Within rev-vdW-DF2//r2SCAN+rVV10, the reaction NH2(surface) + HCl(g) → Cl(surface) + NH3(g) on β-Si<sub>3</sub>N<sub>4</sub>(0001) terminated by 6.0 NH<sub>2</sub> and 6.0 NH per nm², after substitution of 6.0 NH<sub>2</sub> per nm² by Cl (A = 1.50 nm² per surface cell) (remark: not checked against measurements) is found to have a mean reaction energy (from zero up to this coverage) of -0.34 eV and a mean reaction energy (from 4.0 per nm² up to this coverage) of -0.23 eV.

Within HSE06-D3(BJ)//r2SCAN+rVV10, the reaction Mo(CO)6 → Mo(CO)5* + CO at a full inhibitor layer of 2,2,6,6-tetramethyl-3,5-heptanedione (enol) (bound by Hthd + OH* → C11H19O2* + H2O; 1.8 per nm²), less one molecule per cell, on amorphous Al<sub>2</sub>O<sub>3</sub> with 7.2 OH/nm² (slab cell with a surface area of 1.11 nm²) (remark: not checked against measurements; one patch of a glass that a learned potential made; the slab has a lower form) is found to have a transition-state energy (relative to the separated reactants) of 0.45 eV, an activation barrier (from the adsorbed state) of 1.23 eV, a reaction energy (from the separated reactants to the adsorbed products) of -0.28 eV and a reaction energy (from the separated reactants to the separated products) of -0.04 eV.

gaseous [NbF5]2 (name: niobium pentafluoride dimer) was studied in ωB97X-D3(BJ), where its zero-point energy equals 0.667 eV.

the reaction Ta(CH3O)N* → TaN* + CH3O* on N-terminated ε-TaN(10-11) was studied in rev-vdW-DF2, where its Ta-O distance in the transition state (breaking bond) equals 2.83 Å, its magnitude of the transition state's imaginary frequency (rigid slab) equals 89 cm-1, its net Bader charge on the adsorbate in the transition state equals -0.26 e and its zero-point correction to the forward barrier equals -0.01 eV.